Computed values

[HSE06 + spin-orbit coupling] ordered Ge0.4375Si0.5625 (P1), hole transport: Seebeck coefficient at 600 K (doping 1e+18 per cm³) = 556 μV/K, Seebeck coefficient at 600 K (doping 1e+19 per cm³) = 362 μV/K, Seebeck coefficient at 600 K (doping 1e+20 per cm³) = 187 μV/K, Seebeck coefficient at 600 K (doping 1e+21 per cm³) = 59 μV/K
[r2SCAN + spin-orbit coupling] CaSb2O4 (C2/m), hole transport: Seebeck coefficient at 600 K (doping 1e+18 per cm³) = 663 μV/K, Seebeck coefficient at 600 K (doping 1e+19 per cm³) = 465 μV/K, Seebeck coefficient at 600 K (doping 1e+20 per cm³) = 271 μV/K, Seebeck coefficient at 600 K (doping 1e+21 per cm³) = 114 μV/K
[HSE06 + spin-orbit coupling] ordered HgTe0.5Se0.25S0.25 (I-42m), hole transport: Seebeck coefficient at 600 K (doping 1e+18 per cm³) = -42 μV/K, Seebeck coefficient at 600 K (doping 1e+19 per cm³) = 70 μV/K, Seebeck coefficient at 600 K (doping 1e+20 per cm³) = 146 μV/K, Seebeck coefficient at 600 K (doping 1e+21 per cm³) = 63 μV/K
[HSE06 + spin-orbit coupling] alpha-molybdenum trioxide (Pnma), hole transport: Seebeck coefficient at 600 K (doping 1e+18 per cm³) = 734 μV/K, Seebeck coefficient at 600 K (doping 1e+19 per cm³) = 536 μV/K, Seebeck coefficient at 600 K (doping 1e+20 per cm³) = 338 μV/K, Seebeck coefficient at 600 K (doping 1e+21 per cm³) = 146 μV/K
[HSE06 + spin-orbit coupling] TeSe2 (P21), electrons: Seebeck coefficient at 600 K (doping 1e+18 per cm³) = -618 μV/K, Seebeck coefficient at 600 K (doping 1e+19 per cm³) = -421 μV/K, Seebeck coefficient at 600 K (doping 1e+20 per cm³) = -235 μV/K, Seebeck coefficient at 600 K (doping 1e+21 per cm³) = -85 μV/K
[r2SCAN + spin-orbit coupling] AgSbS (Pnma), hole transport (remark: The undoped crystal's own electrons and holes change the coefficient by 10 μV/K or more up to 10¹⁸ per cm³ at 300 K, up to 10¹⁹ at 600 K and up to 10²⁰ at 900 K, and the second set's often at heavier doping and lower temperature too. Those values, of which some even have their sign reversed, hang on the gap, and on giving electrons and holes the same relaxation time. r2SCAN usually makes a gap too narrow. HSE06 gives these bands a gap of 0.70 eV): Seebeck coefficient at 600 K (doping 1e+18 per cm³) = -21 μV/K, Seebeck coefficient at 600 K (doping 1e+19 per cm³) = 196 μV/K, Seebeck coefficient at 600 K (doping 1e+20 per cm³) = 164 μV/K, Seebeck coefficient at 600 K (doping 1e+21 per cm³) = 79 μV/K
[HSE06 + spin-orbit coupling] Ba2V2O7 (P-1), holes: Seebeck coefficient at 600 K (doping 1e+18 per cm³) = 761 μV/K, Seebeck coefficient at 600 K (doping 1e+19 per cm³) = 563 μV/K, Seebeck coefficient at 600 K (doping 1e+20 per cm³) = 364 μV/K, Seebeck coefficient at 600 K (doping 1e+21 per cm³) = 161 μV/K
[r2SCAN + spin-orbit coupling] SrGaSn (P63/mmc), hole transport (remark: The undoped crystal's own electrons and holes change the coefficient by 10 μV/K or more up to 10²¹ per cm³ at 300 K, up to 10²¹ at 600 K and up to 10²¹ at 900 K, and the second set's often at heavier doping and lower temperature too. Those values, of which some even have their sign reversed, hang on the overlap, and on giving electrons and holes the same relaxation time. r2SCAN can close a real gap. HSE06 gives these bands no gap): Seebeck coefficient at 600 K (doping 1e+18 per cm³) = -24 μV/K, Seebeck coefficient at 600 K (doping 1e+19 per cm³) = -24 μV/K, Seebeck coefficient at 600 K (doping 1e+20 per cm³) = -23 μV/K, Seebeck coefficient at 600 K (doping 1e+21 per cm³) = -4 μV/K